Calculated properties

| Formula | System | Functional | Remark | Vertical ionization energy [eV] | Adiabatic ionization energy [eV] | Adiabatic electron affinity [eV] | Anion vertical detachment energy [eV] |
|---|---|---|---|---|---|---|---|
| gaseous ZnEt2(py) | name: diethyl(pyridine)zinc | B2GP-PLYP-D3(BJ)//ωB97X-D3(BJ) | not checked against measurements | 7.68 | 6.80 | 0.34 | 0.62 |